Calculated properties

With harmonic transition-state theory on r2SCAN+rVV10//rev-vdW-DF2, we obtain for the reaction CO* → C* + O* on Ru(0001) precovered with 5.9 CO per nm² (1.02 nm² cell) (remark: the same calculation in rev-vdW-DF2 missed its lab check on clean surfaces' barriers) a log10 of the forward rate constant in s⁻¹ (200 °C) of -9.2, a log10 of the forward rate constant in s⁻¹ (300 °C) of -5.5, a log10 of the forward rate constant in s⁻¹ (400 °C) of -2.9 and a log10 of the backward rate constant in s⁻¹ (300 °C, per site at unit coverages) of -6.6.
Calculations on the reaction MoOF* → MoF* + O* on Mo(321) with harmonic transition-state theory on rev-vdW-DF2 (remark: this method missed its lab check on barriers) yield a log10 of the forward rate constant in s⁻¹ (200 °C) of 7.6, a log10 of the forward rate constant in s⁻¹ (300 °C) of 8.6, a log10 of the forward rate constant in s⁻¹ (400 °C) of 9.4 and a log10 of the backward rate constant in s⁻¹ (300 °C, per site at unit coverages) of 7.0.